Crystal & Symmetry & Functional & Result \\
\hline
Ca3AuIn2 & P4/mmm & HSE06 hybrid DFT & near-Fermi-level density of states (DOS, window half-width ≈ 0.4 eV) 0.433 states/eV per atom \\
MgHg2Cd2S5 (magnesium mercury cadmium sulfide) & No. 44 & DFT (PBEsol) & frequency of the lowest Γ-point optical mode (negative values denote imaginary frequencies) 24.22 cm⁻¹ \\